According to LDA, trigonal TiTaNb$_4$N$_6$ (P3m1) (remark: doubtful: it includes the strain energy of another functional's geometry) has a formation energy from the elements of -1.60 eV atom⁻¹. At the GGA-PBEsol level, Ti4C3N (R-3m) (-2.4% biaxial strain in the (0001) plane) shows a DOS near E$_F$ (about ±0.2 eV) of 0.229 states/eV per atom, a strain energy E$_s$ of 22.63 meV atom⁻¹ and an average in-plane normal stress (+ tensile, − compressive) of -15.83 GPa. According to GGA-PBEsol, rhombohedral Y$_4$GaN$_5$ (R3m) has a cell volume per atom of 16.6 Å³/atom. At the GGA-PBEsol level, trigonal HgZnS$_2$ (P3m1) (-2.4% biaxial strain in the (0001) plane) shows a lowest Γ-point phonon frequency excluding acoustic modes (imaginary reported as negative) of 33.11 cm-1.